Simulation summary

Formula	Symmetry	Case	Method	Result
TaSe2	R-3m	-	r²SCAN+rVV10	density of states N(E) averaged over approximately EF ± 0.2 eV 0.531 states/eV per atom; average electron speed at the Fermi level 5.061 10⁵ m/s
ZnAsP	R3m	-	GGA-PBEsol	density of states N(E) averaged over approximately EF ± 0.2 eV 0.309 states/eV per atom; average electron speed at the Fermi level 9.962 10⁵ m/s
Cu2Ag7	No. 162	at 12 GPa	optB86b-vdW	density of states N(E) averaged over approximately EF ± 0.2 eV 0.229 states/eV per atom
AgPtCuAl5	P4mm	+1.5% uniaxial strain along [001]	GGA-PBEsol	density of states N(E) averaged over approximately EF ± 0.2 eV 0.296 states/eV per atom; strain energy 1.499 meV atom⁻¹; stress along the uniaxial loading direction (positive for tension) 2.025 GPa
Al2CuInO5	P3m1	on the lattice of Sc2CuInO5	rev-vdW-DF2	density of states N(E) averaged over approximately EF ± 0.2 eV 0.403 states/eV per atom; largest local magnetic moment (spin contribution) 0.088 μ_B
Y2NiAl4Si2	No. 139	-	r²SCAN	density of states N(E) averaged over approximately EF ± 0.2 eV 0.347 states/eV per atom
LaCuAl4Ge2	No. 166	-	vdW-DF	density of states N(E) averaged over approximately EF ± 0.2 eV 0.205 states/eV per atom
Sr2ZrNi3Sb4	No. 115	-	LDA	density of states N(E) averaged over approximately EF ± 0.2 eV 0.464 states/eV per atom
Au2Ag2Ga	No. 127	-	r²SCAN+rVV10	density of states N(E) averaged over approximately EF ± 0.2 eV 0.302 states/eV per atom
CaTl2Bi2	No. 194	-	HSE	density of states N(E) averaged over approximately EF ± 0.2 eV 0.180 states/eV per atom; G_VRH 13.20 GPa; Young's modulus (Voigt–Reuss–Hill average) 34.39 GPa; elastic stiffness coefficient c11 48.95 GPa; elastic stiffness coefficient c12 19.16 GPa; elastic stiffness coefficient c13 19.87 GPa
Pd2CuIn	No. 123	-	MGGAC	density of states N(E) averaged over approximately EF ± 0.2 eV 0.218 states/eV per atom
IrNi5	P-62m	at 8 GPa	HSEsol	density of states N(E) averaged over approximately EF ± 0.2 eV 0.358 states/eV per atom; electron spin polarization in an energy window around EF -39.11 %; largest local magnetic moment (spin contribution) 0.904 μ_B
Ni3Sb	No. 194	at 15 GPa	MS1	density of states N(E) averaged over approximately EF ± 0.2 eV 0.657 states/eV per atom
LuNiGa5	No. 123	+4.5% biaxial strain in the (001) plane	MS-B86bl	density of states N(E) averaged over approximately EF ± 0.2 eV 0.387 states/eV per atom
CaBe2Ge2-type YIr2Si2	-	-1.2% uniaxial strain along [001]	r²SCAN	density of states N(E) averaged over approximately EF ± 0.2 eV 0.458 states/eV per atom; strain energy 1.569 meV atom⁻¹; stress along the uniaxial loading direction (positive for tension) -2.410 GPa
MoCr2Ge	No. 40	-	GGA-PBEsol	density of states N(E) averaged over approximately EF ± 0.2 eV 0.711 states/eV per atom